r2SCAN+rVV10 predicts that MoZrSnSe$_6$ (space group P312) has an elastic modulus C$_{44}$ of 14.94 GPa and a ν (Hill average) of 0.256. MACE-MPA-0 (machine-learned potential) gives MgCdZnTe$_3$ (space group P6$_3$mc) an elastic modulus C$_{44}$ of 11.89 GPa, a ν (Hill average) of 0.331, a v$_L$ (polycrystal) of 3.442 km s⁻¹, an aggregate shear-wave velocity V$_S$ of 1.729 km s⁻¹ and an elastic-constant Debye temperature T$_D$ of 178.5 K. SevenNet-l3i5 (machine-learned potential) predicts that Cd2Zn3S3Se2 (space group R3m) has an elastic modulus C$_{44}$ of 14.91 GPa, a ν (Hill average) of 0.354, a v$_L$ (polycrystal) of 4.164 km s⁻¹, an aggregate shear-wave velocity V$_S$ of 1.977 km s⁻¹ and an elastic-constant Debye temperature T$_D$ of 229.7 K. MACE-MPA-0 (machine-learned potential) gives La$_2$Rh$_4$CoBi$_3$ (space group P$\bar{4}$m2) an elastic modulus C$_{44}$ of 21.19 GPa, a ν (Hill average) of 0.416, a v$_L$ (polycrystal) of 3.417 km s⁻¹, an aggregate shear-wave velocity V$_S$ of 1.293 km s⁻¹ and an elastic-constant Debye temperature T$_D$ of 155.4 K. SevenNet-0 (machine-learned potential) gives MnPd$_6$In (space group P4/mmm) an elastic modulus C$_{44}$ of 63.43 GPa, a ν (Hill average) of 0.367, a v$_L$ (polycrystal) of 4.344 km s⁻¹, an aggregate shear-wave velocity V$_S$ of 1.990 km s⁻¹ and an elastic-constant Debye temperature T$_D$ of 265.4 K. MACE-MPA-0 (machine-learned potential) gives LaNiNb$_2$O$_7$I (space group P4/mmm) an elastic modulus C$_{44}$ of 36.33 GPa, a ν (Hill average) of 0.315, a v$_L$ (polycrystal) of 6.349 km s⁻¹, an aggregate shear-wave velocity V$_S$ of 3.302 km s⁻¹ and an elastic-constant Debye temperature T$_D$ of 438.1 K. PET-OMat-S (machine-learned potential) gives Ta2HfSiC4 (space group P3m1) an elastic modulus C$_{44}$ of 55.78 GPa, a ν (Hill average) of 0.350, a v$_L$ (polycrystal) of 5.315 km s⁻¹, an aggregate shear-wave velocity V$_S$ of 2.551 km s⁻¹ and an elastic-constant Debye temperature T$_D$ of 356.5 K. MACE-MPA-0 (machine-learned potential) gives CoPtRh$_3$Al$_3$ (space group P4mm) an elastic modulus C$_{44}$ of 119.9 GPa, a ν (Hill average) of 0.295, a v$_L$ (polycrystal) of 5.777 km s⁻¹, an aggregate shear-wave velocity V$_S$ of 3.113 km s⁻¹ and an elastic-constant Debye temperature T$_D$ of 435.0 K. PET-OMat-S (machine-learned potential) predicts that Cd$_2$ScPd$_3$ (space group P4/mmm) has an elastic modulus C$_{44}$ of 47.16 GPa and a ν (Hill average) of 0.379. PET-OMat-S (machine-learned potential) predicts that SrAuCu$_4$ (space group P$\bar{6}$m2) has an elastic modulus C$_{44}$ of 35.59 GPa, a ν (Hill average) of 0.336, a v$_L$ (polycrystal) of 3.804 km s⁻¹, an aggregate shear-wave velocity V$_S$ of 1.892 km s⁻¹ and an elastic-constant Debye temperature T$_D$ of 244.2 K. PET-OMat-S (machine-learned potential) gives LaFe$_2$Zn$_2$C (space group P4/mmm) (remark: doubtful: the cell is unstable against strain in DFT) an elastic modulus C$_{44}$ of 89.28 GPa, a ν (Hill average) of 0.218, a v$_L$ (polycrystal) of 5.363 km s⁻¹, an aggregate shear-wave velocity V$_S$ of 3.220 km s⁻¹ and an elastic-constant Debye temperature T$_D$ of 433.8 K. SevenNet-l3i5 (machine-learned potential) predicts that LuZnGe (space group P63/mmc) has an elastic modulus C$_{44}$ of 29.01 GPa, a ν (Hill average) of 0.331, a v$_L$ (polycrystal) of 3.487 km s⁻¹, an aggregate shear-wave velocity V$_S$ of 1.754 km s⁻¹ and an elastic-constant Debye temperature T$_D$ of 217.9 K. MACE-MPA-0 (machine-learned potential) gives Ta8Ru3Mg (space group P4/mmm) an elastic modulus C$_{44}$ of 84.86 GPa and a ν (Hill average) of 0.361. MACE-MPA-0 (machine-learned potential) predicts that Al$_3$Se$_2$ (space group R$\bar{3}$m) has an elastic modulus C$_{44}$ of 23.55 GPa, a ν (Hill average) of 0.290, a v$_L$ (polycrystal) of 4.422 km s⁻¹, an aggregate shear-wave velocity V$_S$ of 2.405 km s⁻¹ and an elastic-constant Debye temperature T$_D$ of 294.7 K. PET-OMAD-S (machine-learned potential) predicts that BaCa$_3$Mg$_4$P$_4$H$_4$ (space group I4mm) has an elastic modulus C$_{44}$ of 26.69 GPa, a ν (Hill average) of 0.237, a v$_L$ (polycrystal) of 5.322 km s⁻¹, an aggregate shear-wave velocity V$_S$ of 3.125 km s⁻¹ and an elastic-constant Debye temperature T$_D$ of 393.8 K. PET-OMat-S (machine-learned potential) gives TiVO3 (space group Pm-3m) (remark: not the ground state) an elastic modulus C$_{44}$ of 64.00 GPa, a ν (Hill average) of 0.387, a v$_L$ (polycrystal) of 7.701 km s⁻¹, an aggregate shear-wave velocity V$_S$ of 3.302 km s⁻¹ and an elastic-constant Debye temperature T$_D$ of 498.7 K. SevenNet-0 (machine-learned potential) gives SrSnHf2O6 (space group P4/mmm) an elastic modulus C$_{44}$ of 65.65 GPa, a ν (Hill average) of 0.290, a v$_L$ (polycrystal) of 6.050 km s⁻¹, an aggregate shear-wave velocity V$_S$ of 3.292 km s⁻¹ and an elastic-constant Debye temperature T$_D$ of 451.6 K. SevenNet-0 (machine-learned potential) predicts that Na2AgCuTe2 (sodium silver copper telluride) (space group P-6m2) has an elastic modulus C$_{44}$ of 5.38 GPa, a ν (Hill average) of 0.362, a v$_L$ (polycrystal) of 3.073 km s⁻¹, an aggregate shear-wave velocity V$_S$ of 1.430 km s⁻¹ and an elastic-constant Debye temperature T$_D$ of 160.9 K. EAM (force field) predicts that Fe$_3$Co$_3$Pt$_2$Ni$_2$ (space group P4mm) (remark: doubtful: it relaxed to a cell whose proportions differ from the given one's by over 8%) has an elastic modulus C$_{44}$ of 114.3 GPa, a ν (Hill average) of 0.368, a v$_L$ (polycrystal) of 4.772 km s⁻¹, an aggregate shear-wave velocity V$_S$ of 2.183 km s⁻¹ and an elastic-constant Debye temperature T$_D$ of 323.2 K. PET-OMat-S (machine-learned potential) predicts that Sc$_4$AgNi$_2$Mg (space group R$\bar{3}$m) has an elastic modulus C$_{44}$ of 16.43 GPa, a ν (Hill average) of 0.384, a v$_L$ (polycrystal) of 4.647 km s⁻¹, an aggregate shear-wave velocity V$_S$ of 2.016 km s⁻¹ and an elastic-constant Debye temperature T$_D$ of 256.4 K. SevenNet-0+D3(BJ) (machine-learned potential) predicts that mercury thioindate (space group I$\bar{4}$) has an elastic modulus C$_{44}$ of 20.38 GPa, a ν (Hill average) of 0.326, a v$_L$ (polycrystal) of 3.077 km s⁻¹, an aggregate shear-wave velocity V$_S$ of 1.563 km s⁻¹ and an elastic-constant Debye temperature T$_D$ of 177.2 K. PET-MAD-S 1.6+D3(BJ) (machine-learned potential) gives Na$_2$MgSiS$_4$ (space group I$\bar{4}$2m) an elastic modulus C$_{44}$ of 11.71 GPa, a ν (Hill average) of 0.300, a v$_L$ (polycrystal) of 5.041 km s⁻¹, an aggregate shear-wave velocity V$_S$ of 2.692 km s⁻¹ and an elastic-constant Debye temperature T$_D$ of 332.6 K. MACE-MPA-0 (machine-learned potential) gives Ru$_3$RhPt$_2$ (space group P3m1) an elastic modulus C$_{44}$ of 13.38 GPa and a ν (Hill average) of 0.390. PET-OMat-S (machine-learned potential) predicts that Mg$_2$FeIr$_4$Ge$_3$ (space group P$\bar{4}$m2) has an elastic modulus C$_{44}$ of 24.23 GPa and a ν (Hill average) of 0.424. SevenNet-0 (machine-learned potential) gives LaMgBi$_2$ (space group I4/mmm) an elastic modulus C$_{44}$ of 13.59 GPa, a ν (Hill average) of 0.323, a v$_L$ (polycrystal) of 2.779 km s⁻¹, an aggregate shear-wave velocity V$_S$ of 1.421 km s⁻¹ and an elastic-constant Debye temperature T$_D$ of 152.5 K. PBEsol predicts that Fr$_2$NiF$_6$ (space group Fm$\bar{3}$m) has an elastic modulus C$_{44}$ of 6.78 GPa, a ν (Hill average) of 0.341, a v$_L$ (polycrystal) of 2.236 km s⁻¹, an aggregate shear-wave velocity V$_S$ of 1.099 km s⁻¹ and an elastic-constant Debye temperature T$_D$ of 134.7 K. SevenNet-l3i5 (machine-learned potential) gives Y$_3$FeMg$_5$ (space group P$\bar{6}$2m) (remark: not the ground state; doubtful: it relaxed to a cell whose proportions differ from the given one's by over 8%) an elastic modulus C$_{44}$ of 24.82 GPa, a ν (Hill average) of 0.332, a v$_L$ (polycrystal) of 4.495 km s⁻¹, an aggregate shear-wave velocity V$_S$ of 2.256 km s⁻¹ and an elastic-constant Debye temperature T$_D$ of 260.8 K. PET-OMat-S (machine-learned potential) predicts that Mo$_2$Ag$_2$CuAl$_3$ (space group P4mm) has an elastic modulus C$_{44}$ of 52.58 GPa and a ν (Hill average) of 0.339. SevenNet-0 (machine-learned potential) predicts that PdNi$_6$Ag$_3$Sn$_2$ (space group P$\bar{3}$m1) has an elastic modulus C$_{44}$ of 17.72 GPa, a ν (Hill average) of 0.441, a v$_L$ (polycrystal) of 4.015 km s⁻¹, an aggregate shear-wave velocity V$_S$ of 1.306 km s⁻¹ and an elastic-constant Debye temperature T$_D$ of 182.2 K. MACE-MPA-0 (machine-learned potential) gives Mg5Pd4Ni (space group P4/mmm) (remark: doubtful: it relaxed to a cell whose proportions differ from the given one's by over 8%) an elastic modulus C$_{44}$ of 57.44 GPa, a ν (Hill average) of 0.322, a v$_L$ (polycrystal) of 4.576 km s⁻¹, an aggregate shear-wave velocity V$_S$ of 2.346 km s⁻¹ and an elastic-constant Debye temperature T$_D$ of 312.4 K. PET-OMat-S (machine-learned potential) predicts that Lu$_2$FeGaC (space group P4/mmm) has an elastic modulus C$_{44}$ of 54.43 GPa, a ν (Hill average) of 0.249, a v$_L$ (polycrystal) of 4.558 km s⁻¹, an aggregate shear-wave velocity V$_S$ of 2.635 km s⁻¹ and an elastic-constant Debye temperature T$_D$ of 339.8 K. MACE-MPA-0 (machine-learned potential) predicts that SrAl$_6$Zn$_4$ (space group P$\bar{6}$m2) has an elastic modulus C$_{44}$ of 31.03 GPa, a ν (Hill average) of 0.312, a v$_L$ (polycrystal) of 4.707 km s⁻¹, an aggregate shear-wave velocity V$_S$ of 2.459 km s⁻¹ and an elastic-constant Debye temperature T$_D$ of 312.9 K.